DFT results

Formula	Space group	System	Functional	Lowest zone-centre optic mode frequency (negative when imaginary) [cm⁻¹]
monoclinic Ni6 Pt1 Ru1 Si8	Pm	-	MACE-MPA-0 (machine-learned potential)	76.36
monoclinic Rh2 Ru3	C2/m	-	SevenNet-l3i5 (machine-learned potential)	87.43
cubic CsPbI3	-	at 4 GPa	DFT (PBEsol)	-38.31
w-BN	-	-	revPBE+D3	485.9
wurtzite GaP	P63mc	+0.75% biaxial strain in the (0001) plane	DFT (PBEsol)	74.72
tetragonal As3 Ga2 In1	I-4m2	+1.6% biaxial strain in the (001) plane, other dimensions held	GFN1-xTB (tight binding)	40.91
tetragonal Se1 Te1 Zn2	P-4m2	-0.5% biaxial strain in the (100) plane	DFT (PBE)	58.87
monoclinic As2 Ta1	C2/m	+1.6% biaxial strain in the (010) plane	PET-OMAD-S+D3(BJ) (machine-learned potential)	118.9
tetragonal Co1 Fe2 Pd1	P4/mmm	on the lattice of Fe2CoNi	DFT (PBEsol)	192.3
Mg2Co3Ni3C2	P4mm	-	MACE-MPA-0 (machine-learned potential)	94.53
Cs2FCl	P4/mbm	on the lattice of Cs2FBr	SevenNet-0 (machine-learned potential)	-51.96
LiFeP	P4/nmm	+3% uniaxial strain along [001], other dimensions held	DFT (r2SCAN)	237.5
hcp Li	P63/mmc	-	RPBE	116.8
tetragonal In3 P2 Sb1	I-4m2	-1% biaxial strain in the (110) plane	DFT (r2SCAN)	44.26
GaB3N2P2	Pmm2	-	PBEsol+D3(BJ)	-203.4
L12 PdAu3	-	-	DFT (PBEsol)	96.75
trigonal B1 In1 N1 Sb1	P3m1	+2.4% biaxial strain in the (0001) plane	PET-MAD-S 1.6 (machine-learned potential)	70.76
rhombohedral Al2 As1 P1	R3m	-	DFT (PBEsol)	85.15
orthorhombic Ge1 Ni1 Pt1 Si1	Pmn21	-	PET-OMat-S (machine-learned potential)	67.60
ThO2	Fm-3m	+5.4% shear strain between [001] and [110]	PET-MAD-S 1.6 (machine-learned potential)	246.8
monoclinic Ge1 Mg2 N4 Si1	Pc	-	PET-OMat-S (machine-learned potential)	170.0
hcp Ni	-	-0.8% biaxial strain in the (11-20) plane	ADP (force field)	141.7
hexagonal Hf1 Se2	P63/mmc	-	r²SCAN+rVV10	16.85
NiAs-type AlP	P63/mmc	+1% biaxial strain in the (0001) plane, other dimensions held	DFT (LDA)	177.6